Simulation summary

## ordered Mg0.25Zn0.75Se [P-43m, no. 215], C at the Mg position (CMg), alloy with an ordered atomic arrangement
DD-RSH-CAM results
distance between C and its nearest neighbor Se in the +2 charge state: 2.02 Å
C displacement from the ideal lattice site, charge state +2: 0.06 Å
distance between C and its nearest neighbor Se in the +1 charge state: 1.94 Å
C displacement from the ideal lattice site, charge state +1: 0.55 Å
distance between C and its nearest neighbor Se in the -1 charge state: 1.72 Å
C displacement from the ideal lattice site, charge state -1: 2.87 Å